Simulation summary

[r²SCAN ΔSCF] amorphous In-Ga oxide (In:Ga = 1:1), In atom (neighbours O at 2.05, 2.06, 2.13, 2.17 and 2.20 Å; nearest metal Ga at 3.07 Å), defect-free, quenched sample 2 (remark: not checked against measurements; a learned potential made the glass): In 3d XPS binding energy shift vs. the mean over In atoms in the defect-free film = -0.13 eV
[HSE06 ΔSCF on r²SCAN geometries] InGaZnO4 (amorphous, low density, 5.53 g/cm³), In atom (neighbours O at 2.12, 2.15, 2.26 and 2.28 Å; H at 1.72 Å; nearest metal Zn at 3.24 Å; 1.72 Å from the defect) at interstitial H (charge -1; as H on metal; nearest metals In at 1.7 Å, Ga at 2.9 Å, In at 2.9 Å, Ga at 3.4 Å and Ga at 3.5 Å) (remark: not checked against measurements; a learned potential made the glass; usually not the lowest form at this charge; includes a lasting rearrangement of the glass; without the cell's charged background, about 0.2 eV higher per unit of positive charge): In 3d XPS binding energy shift vs. the mean over In atoms in the defect-free film = -0.30 eV
[LAK ΔSCF on r²SCAN geometries] non-crystalline In–Ga–Zn oxide with [In]:[Ga]:[Zn] = 3:2:1, In atom (neighbours O at 2.16, 2.18, 2.19 and 2.25 Å; H at 1.78 Å; nearest metal Ga at 2.93 Å; 1.78 Å from the defect) at an O vacancy holding two H (charge 0; as two H on metals; the missing O was bonded to 2 In and 1 Zn; nearest metals In at 2.0 Å, Zn at 2.3 Å, In at 2.4 Å, Ga at 2.8 Å and Ga at 3.4 Å) (remark: not checked against measurements; a learned potential made the glass): In 3d XPS binding energy shift vs. the mean over In atoms in the defect-free film = 0.65 eV
[r²SCAN ΔSCF] non-crystalline In–Ga–Zn oxide with [In]:[Ga]:[Zn] = 4:2:3, In atom (neighbours O at 2.05, 2.12, 2.15, 2.17 and 2.25 Å; nearest metal Zn at 3.12 Å), quenched sample no. 6, free of defects (remark: not checked against measurements; a learned potential made the glass): In 3d XPS binding energy shift vs. the mean over In atoms in the defect-free film = 0.17 eV
[r²SCAN ΔSCF] non-crystalline In–Ga–Zn oxide with [In]:[Ga]:[Zn] = 2:1:1, In atom (neighbours O at 2.07, 2.16, 2.22, 2.31 and 2.42 Å; H at 1.88 Å; nearest metal Zn at 3.01 Å; 1.88 Å from the defect) at an O vacancy holding two H (charge 0; as two H on metals; the missing O was bonded to 2 In and 2 Zn; nearest metals Zn at 2.0 Å, In at 2.1 Å, In at 2.2 Å, Zn at 2.5 Å and Zn at 3.4 Å) (remark: not checked against measurements; a learned potential made the glass): In 3d XPS binding energy shift vs. the mean over In atoms in the defect-free film = 0.17 eV
[LAK ΔSCF on r²SCAN geometries] non-crystalline In–Ga–Zn oxide with [In]:[Ga]:[Zn] = 10:1:1, In atom (neighbours O at 2.01, 2.10, 2.11 and 2.20 Å; H at 1.99 Å; nearest metal In at 3.06 Å; 1.99 Å from the defect) at an O vacancy holding two H (charge +2; as one H on metal and a hydroxyl; the missing O was bonded to 4 In; nearest metals In at 2.1 Å, In at 2.2 Å, In at 2.3 Å, In at 2.3 Å and In at 3.4 Å) (remark: not checked against measurements; a learned potential made the glass; without the cell's charged background, about 0.2 eV higher per unit of positive charge): In 3d XPS binding energy shift vs. the mean over In atoms in the defect-free film = 0.25 eV
[HSE06 ΔSCF on r²SCAN geometries] a-InGaO (In:Ga = 2:1), metal with a share of the trapped electrons at interstitial H (charge -1; with two electrons trapped on metals) (remark: not checked against measurements; a learned potential made the glass; without the cell's charged background, about 0.2 eV higher per unit of positive charge; some sites may ionize in a larger cell; some sites aren't minima in HSE06; some sites include a lasting rearrangement of the glass; most sites are probably less stable than at charge +1): ΔEB(In 3d) relative to the In average in the defect-free film (mean of 11 sites where the atom is In) = -0.49 eV, In 3d BE shift vs. the defect-free film's In mean (lowest of 11 In sites) = -1.10 eV, highest In 3d core-level shift among 11 In sites, relative to the mean In 3d binding energy of the defect-free film = -0.10 eV
[r²SCAN ΔSCF] amorphous In-Zn oxide (In:Zn = 5:1), In atom (with a share of the trapped electrons; neighbours O at 2.09, 2.24, 2.30, 2.35 and 2.61 Å; nearest metal In at 2.83 Å; 2.66 Å from the defect) at interstitial H (charge -1; as a hydroxyl; nearest metals In at 2.4 Å, In at 2.7 Å, In at 2.7 Å, In at 2.7 Å and In at 2.8 Å) (remark: not checked against measurements; a learned potential made the glass; it may ionize in a larger cell; metals trap two of the electrons, and in HSE06 such forms are almost never as stable as charge +1; without the cell's charged background, about 0.2 eV higher per unit of positive charge): In 3d XPS binding energy shift vs. the mean over In atoms in the defect-free film = -0.43 eV